Calculated properties

r2SCAN+rVV10 run on non-crystalline Ta3N5, reaction Ta-N + NH3 → Ta-NH2 + H-N of one molecule with one Ta-N bond, one site selected for a low-lying transition state and product, d(Ta–N) = 2.2 Å, ∠Ta–N–Ta = 94° and 172° involving this bond, attacked Ta with 6 N neighbors, leaving N with 3 Ta (remark: barely checked against measurements; a learned potential made the glass; other bonds change too; probably about 0.2 eV too low, to judge by coupled cluster on molecules; the search is unsure in glasses with a metal; next to no barrier is left with zero-point energy; the attacked bond doesn't fully break) finished: Ea (from the molecule's lowest state next to the bond) = 0.03 eV
rev-vdW-DF2//r2SCAN+rVV10 run on amorphous HfO2 surface with an OH density of 6.7 nm⁻², etch step *Hf + *OH + HF(g) + NH3(g) → *Hf-F + H2O(g) + NH3(g) (HF turning OH into H2O, with NH3 as the proton's relay), lateral cell area of 1.19 nm² (remark: not checked against measurements; a better way to the gas may need less; a higher saddle may lie on the way; one patch of a glass that a learned potential made; the saddle covers only a later part of the step) finished: effective barrier including desorption, defined as the largest rise from any state to a later state = 1.85 eV